Task: estimate the DFT-r2SCAN result for a (11-20)-oriented surface of Ti<sub>4</sub>CrAlN<sub>2</sub> (titanium chromium aluminum nitride) (P-6m2, #187) (4.4 Å thin film).
Answer: surface energy σ 2.43 J/m²

Task: estimate the DFT-PBEsol result for a (110)-oriented surface of RhCo<sub>2</sub>Al<sub>3</sub> intermetallic (P4/mmm, #123) (4.1 Å thin film).
Answer: surface energy σ 2.41 J/m²

Task: estimate the DFT-HSE06 result for a (10-10)-oriented surface of PtAl<sub>4</sub>Si (platinum aluminum silicide) (R-3m, #166) (4.9 Å thin film) (remark: doubtful: it includes the strain energy of another functional's geometry).
Answer: surface energy σ 1.22 J/m²

Q: What does DFT-HSE06 give for Pb<sub>2</sub>SnSSe<sub>2</sub> (010) (Imm2, #44) (12.0 Å thin film)?
A: The surface energy σ is 0.08 J/m².

Q: What does HISS give for a (110)-oriented surface of Sc<sub>3</sub>NiZn<sub>2</sub> intermetallic (P4/mmm, #123) (9.1 Å thin film) (remark: doubtful: it includes the strain energy of another functional's geometry)?
A: The surface energy σ is 1.45 J/m².

Task: estimate the HSE03 result for the (100) surface of W3Al8 (C2/m) (13.4 Å film) (remark: doubtful: it includes the strain energy of another functional's geometry).
Answer: surface energy σ 2.57 J/m²

Q: What does DFT-HSE06 give for a (110)-oriented surface of NbW<sub>2</sub>Mo<sub>8</sub> intermetallic (C2/m, #12) (8.3 Å thin film) (remark: doubtful: it includes the strain energy of another functional's geometry)?
A: The surface energy σ is 3.61 J/m².

Q: What does DFT-HSE06 give for the (11-20) surface of ZnHfN2 (R-3m) (5.0 Å film)?
A: The surface energy σ is 1.57 J/m².

Task: estimate the r2SCAN-L result for a (10-10)-oriented surface of HfPtGe (hafnium platinum germanide) (P-62m, #189) (11.6 Å thin film) (remark: doubtful: it includes the strain energy of another functional's geometry).
Answer: surface energy σ 2.02 J/m²

Q: What does r2SCAN+D3(BJ) give for ordered Mg<sub>0.4</sub>Cd<sub>0.6</sub>S<sub>0.6</sub>Te<sub>0.4</sub> (11-20) (R3m, #160) (6.4 Å thin film)?
A: The surface energy σ is 0.50 J/m².

Task: estimate the DFT-HSE06 result for the (100) surface of ScRu4Sn6 (I-42m) (10.2 Å film) (remark: doubtful: it includes the strain energy of another functional's geometry).
Answer: surface energy σ 1.72 J/m²

Q: What does optPBE-vdW give for a (010)-oriented surface of MgCd<sub>2</sub>S<sub>3</sub> (magnesium cadmium sulfide) (Cmc2<sub>1</sub>, #36) (10.6 Å thin film) (remark: doubtful: it includes the strain energy of another functional's geometry)?
A: The surface energy σ is 0.54 J/m².

Task: estimate the DFT-PBEsol result for RbInPo (001) (Cmcm, #63) (13.8 Å thin film).
Answer: surface energy σ 0.30 J/m²

Task: estimate the DFT-PBEsol result for the (001) surface of TiPd8 (I4/mmm) (5.8 Å film).
Answer: surface energy σ 2.03 J/m²

Q: What does DFT-PBEsol give for a (100)-oriented surface of Ti<sub>5</sub>Zn<sub>2</sub>Al intermetallic (I4/mmm, #139) (9.9 Å thin film)?
A: The surface energy σ is 1.97 J/m².

Task: estimate the DFT (LDA) result for KClF<sub>2</sub> (11-20) (R-3m, #166) (6.5 Å thin film) (remark: doubtful: it includes the strain energy of another functional's geometry).
Answer: surface energy σ 0.20 J/m²